DFT results

Within RPBE ΔSCF on r2SCAN+rVV10 geometries, a surface Ti atom (bonded to 8 Si, and to F of the adsorbate; 0.1 Å above the adsorbate-free surface's top heavy atom) beside reacted CF2 (split into CF (on Si and Ti) and F (on Ti)) on clean C54-TiSi<sub>2</sub>(001) (at a coverage of 0.64/nm²) (remark: its lab check passed, but had no case like this; the thin slab distorts; the surface is metastable, as it has a lower form; other products may be lower) is found to have a Ti 2p3/2 binding energy shift relative to the substrate peak of 1.14 eV.

A Ti atom (in C12H30N3Ti; bonded to 3 N, and to O of the surface) of the adsorbed product of the step O-H* + Ti(NEt2)4 → O-Ti(NEt2)3* + HNEt2 on anatase TiO<sub>2</sub>(001) hydroxylated to 4.7 terminal OH groups/nm² (at a coverage of 0.78/nm²) was studied in HSE06 ΔSCF on r2SCAN+rVV10 geometries (remark: its lab check passed, but had no case like this; the real surface's full reconstruction is left out; the product may have lower forms; less sure for a transition metal in a compound), where its Ti 2p3/2 binding energy shift relative to the substrate peak equals -3.09 eV.